Calculations on the band of the torsion of OH bonded to Si (mixed with the torsion of OH bonded to Ge; one mode per cell) at the reacting site before the step Ge-O-H* + Hf(NMe2)4 → Ge-O-Hf(NMe2)3* + HNMe2 (earlier: GeCl4 binds at O-H and loses Cl as HCl, then H2O replaces the grafted group's Cl with OH, releasing HCl (three times)) on α-cristobalite SiO2(101) with 4.9 single silanols per nm² (1.6 nm² cell) with r2SCAN+rVV10 (remark: such values missed their lab check in r2SCAN+rVV10; less sure, as it couples to atoms that were held) yield a harmonic wavenumber of 515 cm-1 and a harmonic wavenumber with D in place of H of 386 cm-1. Calculations on Ge on Y's site next to N on O's site in cubic Y2O3 (space group Ia-3) (charge +1, C1 symmetry, local vibrational mode: the highest of 4) with PBEsol at r2SCAN's lattice (remark: its lab check passed, but had no case like this) yield a harmonic wavenumber of 643 cm-1. Calculations on the band of the In-O stretch of OH bonded to Ga and In (mixed with the bend of OH bonded to Ga and In; one mode per cell) at the reacting site before the step O-H* + O-AlCl2* → (O)2AlCl* + HCl (earlier: AlCl3 monomer binds at O-H and loses Cl as HCl) on amorphous InGaZnO4 surface with 6.9 OH groups per nm² (1.2 nm² per periodic cell) with r2SCAN+rVV10 (remark: such values missed their lab check in r2SCAN+rVV10; one small patch, and a learned potential made the glass; other bonds also changed, which the equation doesn't show; less sure, as it couples to atoms that were held) yield a harmonic wavenumber of 456 cm-1. With DFT (PBEsol), we obtain for the band of the bend of CH bonded to two C and Ru (mixed with the C-C stretch of CH bonded to two C and Ru; the 4th highest in wavenumber of 6 such; one mode per cell) at the reacting site before the step C5H5* → C5H4* + H* (earlier: Cp is adsorbed alone) on clean (0001) surface of ruthenium (1.0 nm² per periodic cell) (remark: such values missed their lab check in r2SCAN+rVV10) a harmonic wavenumber of 934 cm-1. With rev-vdW-DF2, we obtain for the band of the antisymmetric Hf-Cl stretch of Cl bonded to Hf (one mode per cell) at the reacting site after the step S-H* + HfCl4 → S-HfCl3* + HCl on dimerized Ge(100)-(2×1) slab with one Ge–SH and one Ge–H bond per dimer (all Ge–SH on the same side of the row) (1.3 nm² per periodic cell) (remark: the product may have lower forms) a harmonic wavenumber of 325 cm-1. Calculations on the point defect Be_In in c-indium oxide (charge -1, C1 symmetry, local vibrational mode: the 3rd highest of 3 found about its light atoms, mostly of atoms other than the defect's Be, in a phonon gap) with r2SCAN meta-GGA (remark: its lab check passed, but had no case like this) yield a harmonic wavenumber of 276 cm-1 and a harmonic wavenumber (¹⁸O in place of ¹⁶O at an O 1.66 Å from the defect's Be) of 269 cm-1. Calculations on C on S's site next to C on S's site in 2H-MoS2 (space group P63/mmc) (2H polytype, at the measured lattice, charge -2, D3h symmetry, local vibrational mode: the highest of 4, shared by the defect's C and C) with HSE06 hybrid DFT yield a harmonic wavenumber of 766 cm-1. With rev-vdW-DF2, we obtain for the band of the antisymmetric deformation of CH3 bonded to Si (6 modes per cell) at the reacting site before the step O-SiMe3* + TiCl4 → O-TiCl3* + SiMe3Cl (earlier: SiMe3(NMe2) binds at O-H and loses NMe2 as HNMe2) on hydroxylated α-Al2O3(0001) with a bridging OH density of 15.3 nm⁻² (1.4 nm² per periodic cell) (remark: such values missed their lab check in r2SCAN+rVV10) a harmonic wavenumber (intensity-weighted mean) of 1443 cm-1. Calculations on the H_i–Ta_W pair in 2H-tungsten diselenide (space group P6_3/mmc) (2H polytype, at the measured lattice, charge 0, C2v symmetry, local vibrational mode: the 3rd highest of 3) with r2SCAN meta-GGA yield a harmonic wavenumber of 817 cm-1 and a harmonic wavenumber (D in place of the defect's H) of 580 cm-1. With r2SCAN+rVV10, we obtain for a gain peak (mostly the umbrella of CH3 bonded to Si) in the infrared difference spectrum (after less before, reacting groups only, field normal to the surface, 20 cm-1 line width) of the step SiH3CH3(g) → SiH3* + CH3* (at two bonded surface atoms (bare Si and bare Si)) on otherwise hydrogen-covered silicon (110) face (1.3 nm² per periodic cell) (remark: the product may have lower forms) a harmonic wavenumber of 1249 cm-1. Calculations on the band of the bend of OH bonded to Hf and two La (the 3rd highest in wavenumber of 4 such; one mode per cell) at the reacting site after the step O-HfCl3* + H2O → O-HfCl2(OH)* + HCl (earlier: HfCl4 binds at O-H and loses Cl as HCl) on hydroxylated hexagonal La2O3(0001) with 10.0 × 10¹⁴ OH per cm² (1.2 nm² per periodic cell) with rev-vdW-DF2 (remark: such values missed their lab check in r2SCAN+rVV10; one of several forms of this termination; the product may have lower forms; less sure, as it couples to atoms that were held) yield a harmonic wavenumber of 759 cm-1. Calculations on the band of the Mo-O stretch of O bonded to Al and Mo (one mode per cell) at the reacting site after the step MoO2Cl2 → MoOCl2* + O* on clean (111) surface of aluminum (1.1 nm² per periodic cell) with r2SCAN+rVV10 (remark: such values missed their lab check in r2SCAN+rVV10; the product may have lower forms) yield a harmonic wavenumber of 700 cm-1. Calculations on the O_i–Sb_Si pair in zinc-blende Si0.5Ge0.5 (an ordered alloy, charge -1, Cs symmetry, local vibrational mode: the 2nd highest of 8) with RPBE at r2SCAN's lattice yield a harmonic wavenumber (64-site cell, one k-point) of 521 cm-1. Calculations on the point defect H_i in rhombohedral perovskite lanthanum aluminate (charge -1, Ci symmetry, local vibrational mode: the 3rd highest of 3) with PBEsol at r2SCAN's lattice yield a harmonic wavenumber (80-site cell, one k-point) of 1010 cm-1. With r2SCAN+rVV10, we obtain for the band of the Hf-O stretch of OH bonded to two Hf (mixed with the bend of OH bonded to two Hf; one mode per cell) at the reacting site after the step O-H* + O-Hf(OH)3* → (O)2Hf(OH)2* + H2O (earlier: HfCl4 binds at O-H and loses Cl as HCl, then H2O replaces the grafted group's Cl with OH, releasing HCl (three times)) on hydroxyl-terminated monoclinic HfO2(-111) with 2.3 terminal and 2.3 bridged OH per nm² (1.3 nm² per periodic cell) (remark: such values missed their lab check in r2SCAN+rVV10; the product may have lower forms) a harmonic wavenumber of 545 cm-1. With r2SCAN meta-GGA, we obtain for B on Ga's site next to interstitial F in wurtzite GaN (space group P63mc) (charge -1, C3v symmetry, local vibrational mode: the 4th highest of 7, mostly of atoms other than the defect's F and B) (remark: may lie within the host's longitudinal optical band) a harmonic wavenumber of 769 cm-1 and a harmonic wavenumber (¹⁵N in place of ¹⁴N at an N 2.16 Å from the defect's F) of 761 cm-1. Calculations on the band of the rock of CH3 bonded to N (the highest in wavenumber of 4 such; one mode per cell) at the reacting site after the step SiMe3(NMe2) → SiMe3* + NMe2* on clean (100) surface of copper (1.0 nm² per periodic cell) with r2SCAN+rVV10 (remark: such values missed their lab check in r2SCAN+rVV10; the product may have lower forms) yield a harmonic wavenumber of 1208 cm-1 and a harmonic wavenumber with D in place of H of 1056 cm-1. With HSE06 hybrid DFT, we obtain for Nb on W's site next to interstitial H in 2H-WS2 (space group P63/mmc) (2H polytype, at the measured lattice, charge 0, C2v symmetry, local vibrational mode: the 3rd highest of 5) a harmonic wavenumber of 741 cm-1. With rev-vdW-DF2, we obtain for the band of the rock of NH2 bonded to Si (mixed with the bend of NH bonded to two Si; the lower in wavenumber of 2 such; one mode per cell) at the reacting site before the step N-MoF5* + N2H4 → N-MoF4(NHNH2)* + HF (earlier: MoF6 binds at N-H and loses F as HF; one surface proton had also moved) on β-Si3N4(0001) with 6.0 NH2 and 6.0 NH per nm² (1.5 nm² cell) (remark: such values missed their lab check in r2SCAN+rVV10) a harmonic wavenumber of 791 cm-1. With PBEsol at r2SCAN's lattice, we obtain for B on Si's site next to Ti on Hf's site in HfSiO4 (space group I41/amd) (charge -1, C2v symmetry, local vibrational mode: the 2nd highest of 4, in a phonon gap) (remark: its lab check passed, but had no case like this) a harmonic wavenumber of 820 cm-1. With rev-vdW-DF2, we obtain for the band of the skeletal bend at CH bonded to two C and Ir (the 4th highest in wavenumber of 4 such; 2 modes per cell) at the reacting site after the step RuCp2 → Ru(C5H5)* + C5H5* on Ir(111)-(2×2)-O (fcc hollow, 1/4 ML) (1.0 nm² per periodic cell) (remark: such values missed their lab check in r2SCAN+rVV10; the product may have lower forms) a harmonic wavenumber (intensity-weighted mean) of 398 cm-1. Calculations on the V_Ga–S_As pair in zinc-blende gallium arsenide (space group F-43m) (charge -2, C3v symmetry, local vibrational mode: the only one, 2-fold degenerate) with HSE06 at r2SCAN's lattice (remark: may lie within the host's longitudinal optical band) yield a harmonic wavenumber (64-site cell, one k-point) of 303 cm-1. Calculations on the N_i–Ge_Al pair in 2H-aluminum nitride (charge 0, Cs symmetry, local vibrational mode: the only one, an asymmetric N-N-Ge stretch) with PBEsol at r2SCAN's lattice yield a harmonic wavenumber of 1133 cm-1. With DFT (PBEsol), we obtain for the band of the umbrella of CH3 bonded to N (2 modes per cell) at the reacting site before the step NMe2* → MeN=CH2* + H* (earlier: NMe2 is adsorbed alone) on clean (110) surface of molybdenum (1.1 nm² per periodic cell) (remark: such values missed their lab check in r2SCAN+rVV10) a harmonic wavenumber (intensity-weighted mean) of 1382 cm-1. Calculations on the V_C–Mg_Si pair in 4H-silicon carbide (4H polytype, charge -2, Cs symmetry, local vibrational mode: the highest of 3, mostly of atoms other than the defect's Mg, in a phonon gap) with HSE06 at r2SCAN's lattice (remark: its lab check passed, but had no case like this) yield a harmonic wavenumber of 702 cm-1. With PBEsol at r2SCAN's lattice, we obtain for the P_Te–Cl_Te pair in zinc-blende ZnTe (charge 0, Cs symmetry, local vibrational mode: the 2nd highest of 9) a harmonic wavenumber (64-site cell, one k-point) of 335 cm-1. With r2SCAN meta-GGA, we obtain for the B_Mg–B_Mg pair in cubic magnesium oxide (MgO) (space group Fm-3m) (charge +2, Ci symmetry, local vibrational mode: the 2nd highest of 8, shared by the defect's B and B) (remark: its lab check passed, but had no case like this) a harmonic wavenumber of 1211 cm-1 and a harmonic wavenumber (¹⁰B in place of ¹¹B at both of the defect's B) of 1255 cm-1. Calculations on the H_i–Al_Ge pair in rutile germanium dioxide (charge 0, C1 symmetry, local vibrational mode: the highest of 4, mainly a stretch of O-H) with r2SCAN meta-GGA yield a harmonic wavenumber of 3391 cm-1, a harmonic wavenumber (D in place of the defect's H) of 2468 cm-1 and a harmonic wavenumber (¹⁸O in place of ¹⁶O at an O 0.98 Å from the defect's H) of 3380 cm-1. With rev-vdW-DF2, we obtain for the band of the C-O stretch of O bonded to C and W (mixed with the antisymmetric deformation of CH3 bonded to C; the higher in wavenumber of 2 such; one mode per cell) at the reacting site after the step Ru(dmbd)(CO)3 → Ru(dmbd)(CO)2* + CO* (dmbd = 2,3-dimethylbutadiene) on bare W(110) (1.1 nm² cell) (remark: such values missed their lab check in r2SCAN+rVV10; the product may have lower forms) a harmonic wavenumber of 1410 cm-1. With RPBE at r2SCAN's lattice, we obtain for the Si_Ga–N_P pair in zinc-blende gallium phosphide (space group F-43m) (charge 0, C3v symmetry, local vibrational mode: the highest of 2, shared by the defect's N and Si) a harmonic wavenumber (64-site cell, one k-point) of 559 cm-1. With DFT (PBEsol), we obtain for the band of the bend of OH bonded to Hf and two Zr (the higher in wavenumber of 2 such; one mode per cell) at the reacting site after the step O-H* + O-HfCl3* → (O)2HfCl2* + HCl (earlier: HfCl4 binds at O-H and loses Cl as HCl) on hydroxylated monoclinic ZrO2(-111), with 4.5 bridging OH per nm² (1.3 nm² cell) (remark: such values missed their lab check in r2SCAN+rVV10; the product may have lower forms) a harmonic wavenumber of 837 cm-1.